Computed values

Q: What does PET-OMAD-S (machine-learned potential) give for CaTlInCl4 (Cm)?
A: The bulk modulus K is 12 GPa.

Q: What does DFT-r2SCAN give for TaWV4 (Cmmm)?
A: The bulk modulus K is 213 GPa.

Task: estimate the MACE-MPA-0 (machine-learned potential) result for Ta3MoGa2C2 (P3m1).
Answer: bulk modulus K 178 GPa

Task: estimate the PET-OMat-S (machine-learned potential) result for Ba2AgAuAsP (Cm).
Answer: bulk modulus K 52 GPa